First-principles data

## amorphous HfO2 film on a monolayer of MoS2, Mo atom (bonded to 5 S at 2.36 to 2.39 Å; 2.4 Å from the defect's centre; 3.0 Å into the monolayer MoS2 from the other interface) at an S vacancy (charge 0; 1.5 Å into the monolayer MoS2 from the interface) in a stack
r2SCAN ΔSCF on HSE06+D3(BJ) geometries results
remark: atoms' shifts narrowly missed their lab check; one small model of the interface
Mo 3d BE shift vs. the same atom without the defect: -0.15 eV

## c-In2O3, defect pair of Ga substituting for In and Mo substituting for In (Ga_In–Mo_In), charge +3, on the In site with 6 O at 2.13 to 2.23 Å, atom: Mo with 6 O at 1.81 to 2.17 Å, part of the defect
PBEsol ΔSCF on r2SCAN geometries results
remark: such values missed their lab check, which had only other elements; less sure, as charge may have moved towards the hole
Mo 3d core-level binding energy shift relative to substitutional Mo on the In site in charge state +3: -0.08 eV

## monoclinic HfO2(010) between Mo(110) electrodes with 5.6 more O per nm², Mo atom (bonded to 1 O at 2.03 Å, 8 Mo at 2.51 to 3.23 Å and 1 Y at 3.56 Å; bonded to the added Y; in the electrode's outer plane) at Y on Hf's site (3.0 Å into the monoclinic HfO2(010) from the electrode's outer plane) in a stack
r2SCAN ΔSCF results
remark: atoms' shifts narrowly missed their lab check; one small model of the interface; atoms move off their sites
Mo 3d BE shift vs. the same atom without the defect: -0.13 eV